Cu2BaSi (space group Pmmn), (100) surface, film thickness 6.2 Å; r2SCAN+SOC; computed bandgap: 0.00 eV
Fe3HoB2 (space group P6/mmm); r²SCAN; computed bandgap: 0.00 eV
Bi2VTi4 (space group I4/mcm), (100) surface, film thickness 10.4 Å; HSE06; computed bandgap: 0.00 eV
InPd2Ti2 (space group P4/mbm), (100) surface, film thickness 11.0 Å; HSE06; computed bandgap: 0.00 eV